Simulation summary

SevenNet-l3i5+D3(BJ) (machine-learned potential) run on Al2SnSi3O11 [P1] finished: atomic volume = 13.6 Å³ per atom